| Crystal | Symmetry | System | Functional | Remark | Result | observed |
|---|---|---|---|---|---|---|
| HfTa3Rh4 | Cm | - | DFT-PBEsol | - | heat of formation -0.52 eV atom⁻¹ | - |
| TiCu3 | Pm-3m | - | HISS | - | near-Fermi-level density of states (DOS, window half-width ≈ 0.4 eV) 0.504 states/eV per atom; spin polarization P close to the Fermi level 30.67 %; maximum spin magnetic moment on a single atom 1.639 Bohr magnetons | - |
| Ba$_{3}$SnS$_{4}$ | Pmm2 | pressure: 2 GPa | DFT-PBEsol | doubtful | direction-averaged optical dielectric constant 7.665; mean long-wavelength refractive index 2.768 | - |
| MgCd2HgTe4 | P-42m | - | DFT-r2SCAN | - | maximum zone-centre vibrational frequency of the computational cell 245.8 cm^-1; mixing energy relative to MgCd$_{3}$Te$_{4}$ and MgHg$_{3}$Te$_{4}$ in the P$\bar{4}$3m structure 1.600 meV atom⁻¹ | - |
| MnAl | Pm$\bar{3}$m | +2% (111) biaxial strain, out-of-plane dimension fixed | DFT (LDA) | - | frequency of the lowest Γ-point optical mode (negative values denote imaginary frequencies) 321.5 cm^-1 | - |
| FeSi | Pm-3m | -2% biaxial strain in the (110) plane | TM | - | computed band gap 0.00 eV | unstrained FeSi (B20, P213): band gap = 0.06 eV (approximate value) |
| In5P4Sb | R3m | - | DFT-r2SCAN | without LO-TO splitting | highest phonon wavenumber at q = 0 (without LO–TO splitting) 326 cm^-1 | - |
| VPd5 | Cmmm | - | DFT-r2SCAN | - | magnetization M 0.23 μB/atom | - |